Calculations on Ga4MnRu5 (P4/mmm) with MACE-MPA-0 (machine-learned potential) yield a V/N of 13.8 Å³ per atom.
Calculations on Hg5SeTe4 (I-4m2) with Stillinger-Weber (force field) yield an elastic modulus C44 of 18.32 GPa, a polycrystalline Poisson's ratio ν (Hill average) of 0.346, an aggregate compressional wave velocity VP of 2.807 km/s, a polycrystalline shear wave velocity of 1.361 km/s and a Debye characteristic temperature from elastic data of 142.6 K.
Calculations on B2C2LiNa (P-6m2) (+3% [0001] uniaxial strain) with HSE06@PBE yield a computed band-gap energy of 1.56 eV.
Calculations on S10SnTi4 (C2/m) ((001)-plane biaxial strain: +1.2%) with PET-MAD-S 1.6+D3(BJ) (machine-learned potential) yield an E_strain of 1.819 meV/atom and an average in-plane normal stress (+ tensile, − compressive) of 1.120 GPa.
Calculations on V5MnOs4 (P4/mmm) with PBEsol yield a V/N of 13.0 Å³ per atom.
With PBEsol, we obtain for Cs2F5In (P4/mmm) ((001)-plane biaxial strain: -1.5%) an E_strain of 1.203 meV/atom and an average in-plane normal stress (+ tensile, − compressive) of -0.514 GPa.
With r2SCAN, we obtain for GeO8Sn3 (Immm) (-2.4% biaxial (001) strain at constant perpendicular cell length) an energy at which optical absorption first reaches 10 per micrometre of 4.591 eV, a reflectivity R(λ = 589 nm) of 10.73 %, a real refractive index (589 nm) of 1.975, an extinction coefficient at 589 nm of 0.000, a real refractive index (193 nm) of 2.196 and an extinction coefficient at 193 nm of 0.309.
With HSE06, we obtain for Ag6Sn (R-3m) a computed band-gap energy of 0.00 eV.
With PBEsol, we obtain for AlMg2Y3 (P-3m1) a wavenumber of the lowest-lying optical phonon at the Brillouin zone centre (negative if imaginary) of 93.75 cm⁻¹.
With LDA, we obtain for CMoNNb (C2/m) a density of states N(E) averaged over approximately EF ± 0.2 eV of 0.482 states/eV per atom.
With PBEsol+D3(BJ), we obtain for C10H6Cl2N2S2 (P-1) (pressure: 4 GPa) a hole effective mass mh* harmonically averaged over directions of 2.943 m_0.
With SCAN, we obtain for Al2Se4Te (C2/m) a conduction-band effective mass of 0.31 m_0.
With optB88-vdW, we obtain for Au2CuSnTe4 (I-42m) (remark: doubtful: it includes the strain energy of another functional's geometry) an E_f of -0.06 eV/atom.
Calculations on CrO8RbSe2 (P-3) (magnetic ordering: UUD) with PBEsol yield a maximum spin magnetic moment on a single atom of 2.698 μ_B and an energy relative to the ferromagnetically initialized state of -5.384 meV per Cr atom.
With HSE06+D3, we obtain for CF4 (Cmc2_1) a maximum distance from C to its first-shell neighbors of 1.327 Å.
With DD-PBE0, we obtain for pyrite-type N2Si (+2.4% biaxial (001) strain at constant perpendicular cell length) a computed minimum direct band gap of 7.218 eV.